Task: estimate the DFT-HSE06 result for Cs2NaAsO4 (P21/m).
Answer: calculated E_gap 5.6 eV

Q: What does r²SCAN+rVV10 give for the calcium lead oxide Ca4PbO5 (P21/m, #11) (non-spin-polarized)?
A: The calculated E_gap is 3.0 eV.

Task: estimate the DFT-r2SCAN result for Pb7Th3Si6O25 (P1, #1).
Answer: calculated E_gap 3.4 eV

Q: What does GW (G₀W₀@r²SCAN) give for B2 thallium chloride (start: r²SCAN)?
A: The calculated E_gap is 3.7 eV.
Experimentally, it has a band gap of 3.22 eV (indirect).

Q: What does DFT-HSE06 give for Fr2Se2 (P-62m)?
A: The calculated E_gap is 1.8 eV.

Task: estimate the DD-r²SCANH result for Ca3Mg5Si4O16 (Pm, #6).
Answer: calculated E_gap 8.7 eV

Task: estimate the DFT-r2SCAN result for the nickel osmium silicide NiOsSi (P-62m, #189).
Answer: calculated E_gap 0.0 eV

Q: What does DFT-r2SCAN give for the cesium cobalt oxide Cs2CoO3 (C2/m, #12)?
A: The calculated E_gap is 1.3 eV.

Task: estimate the r²SCAN+rVV10 result for NaLi(HSO4)2 (P1, #1).
Answer: calculated E_gap 6.3 eV

Task: estimate the DFT-HSE06 result for dysprosium oxide (P6322, #182) (remark: 4f levels left out).
Answer: calculated E_gap 4.3 eV
Experiment gives Dy2O3 (Ia-3) a band gap of 4.9 eV.

Q: What does r²SCAN+rVV10 give for Na3AsSe3 (P213, #198)?
A: The calculated E_gap is 2.3 eV.

Q: What does DFT-HSE06 give for Li4VO4F (P-1)?
A: The calculated E_gap is 5.7 eV.

Task: estimate the DFT-HSE06 result for WTeO5 (P21, #4).
Answer: calculated E_gap 3.6 eV

Task: estimate the DFT-PBE result for the neptunium iridium silicide NpIrSi (Pnma, #62).
Answer: calculated E_gap 0.0 eV

Task: estimate the DFT-r2SCAN result for the cesium plutonium oxide CsPuO4 (Pmmm, #47).
Answer: calculated E_gap 0.0 eV

Q: What does GW (G₀W₀@r²SCAN) give for LiYSiSe4 (P21) (start: r²SCAN)?
A: The calculated E_gap is 3.6 eV.

Task: estimate the DFT-HSE06 result for the potassium nickel oxide K2Ni3O4 (R-3m, #166).
Answer: calculated E_gap 3.5 eV

Task: estimate the DFT-HSE06 result for Ce3Y4O12 (R3).
Answer: calculated E_gap 3.9 eV

Q: What does DFT-HSE06 give for Cs3LuF6 (P21/c)?
A: The calculated E_gap is 8.0 eV.

Task: estimate the DFT-r2SCAN result for the magnesium manganese hydride Mg2MnH7 (P42nm, #102) (non-spin-polarized).
Answer: calculated E_gap 2.4 eV

Task: estimate the r²SCAN+D4 result for Li2(H2PO4)2·H2O (P1, #1).
Answer: calculated E_gap 5.7 eV

Task: estimate the r²SCAN+U result for the manganese fluoride Mn4F11 (P1, #1).
Answer: calculated E_gap 0.4 eV

Q: What does r²SCAN+rVV10 give for Sn2(BF4)F3 (C2, #5)?
A: The calculated E_gap is 4.7 eV.

Q: What does DFT-HSE06 give for the Ca-Pb-Sn compound Ca6PbSn2 (P-3m1, #164)?
A: The calculated E_gap is 1.0 eV.